Calculated properties

DFT-HSE06 gives InAlPSb (space group Pmm2) a computed band gap of 0.88 eV.
HISS predicts that MgCuInTe3 (space group Cm) has a computed band gap of 1.80 eV.
DFT-HSE06 gives PbZnSnTe3 (space group Imm2) a computed band gap of 0.00 eV.
HSE03+SOC predicts that Ca3AuN (space group Pm-3m) has a computed band gap of 0.00 eV.
B1WC predicts that KGaSe2 (space group I-42d) has a computed band gap of 2.79 eV.
DFT-PBEsol predicts that Cd3Ga3As3SeS2 (space group Cm) (on the lattice of Cd3Ga3Sb3SeS2) has a computed band gap of 0.00 eV.
PBEsol+D3 gives Zn3Se2Te (space group P3m1) a computed band gap of 0.62 eV.
r²SCAN+rVV10 predicts that NbWS4 (space group P2/m) has a computed band gap of 0.00 eV.
DFT-HSE06 gives K3Br2ClF6 (space group C2/m) a computed band gap of 4.62 eV.
DFT (LDA) predicts that MgZnTl2F6 (space group Fm-3m) has a computed band gap of 3.75 eV.
evGW0@r²SCAN gives KCaI2Br (space group P1) (ε_biax = +1% in the (001) plane) a computed band gap of 6.56 eV.
DFT-HSE06 gives YSc2InN (space group P4/mmm) (-0.75% uniaxial strain along [110]) a computed band gap of 0.00 eV.
HSE12s gives BaSrMg4Ag6 (space group P6/mmm) a computed band gap of 0.00 eV.
GW (G0W0@PBE) gives MgHgS2 (space group P-4m2) (at p = 2 GPa) a computed band gap of 2.14 eV.
DFT-PBEsol gives Mg3STe2 (space group P-3m1) a computed band gap of 0.43 eV.
DFT-HSE06 gives MgHfNi4 (space group F-43m) a computed band gap of 0.00 eV.